Calculations on Li2CdRe2N6 in R3, No. 146 with PBE yield a mean atomic volume of 12 Å³ per atom.